First-principles data

PBEsol gives spinel ZnIn2O4 a volume per atom of 13 Å³/atom.
rVV10 gives ScSnGeSbSe5 [P3m1, #156] an orientationally averaged effective hole mass (harmonic average) of 0.466 mₑ, an arithmetic mean of the Voigt and Reuss shear moduli of 24.55 GPa, a Young's modulus E in the Hill approximation of 62.26 GPa, an elastic constant C11 of 85.77 GPa, an elastic constant C12 of 28.09 GPa and an elastic constant C13 of 27.82 GPa.
PBE+D3(BJ) gives the (101) surface of SrCaF4 [P4/mmm, #123] (thickness t = 12.9 Å) (remark: doubtful: it includes the strain energy of another functional's geometry) an E_surf of 0.5 J m-2.
PET-OMAD-S (machine-learned potential) gives the (010) surface of ScGe [Cmcm, #63] (thickness t = 10.1 Å) an E_surf of 1.1 J m-2.
PBE predicts that a neutral Na vacancy defect in Na2PtO2 [Immm, #71] (-1.2% biaxial strain in the (001) plane, 35-atom supercell) has a total magnetization of the cell of 0.999 μ_B and a highest spin magnetic moment among all atomic sites of 0.091 μ_B.
LDA gives SnSi7Ge7C [R3m, #160] a ΔHf of 0.1 eV atom⁻¹.
HSE06@PBE gives the (11-20) surface of Ga2PAs [P3m1, #156] (thickness t = 7.8 Å) a calculated Eg (direct) of 2.445 eV. Experiment gives GaP0.5As0.5 (alloy, F-43m) a smallest direct gap of 2.04 eV (polycrystal, 1e+17 carriers per cm³, 300 K, electroreflectance).
PBE gives Ga substituting for Zn in PdZnAl4 [I222] (under -1.2% of biaxial strain in the (100) plane, 1 in 4) a DOS near EF (about ±0.4 eV) of 0.337 states/eV per atom.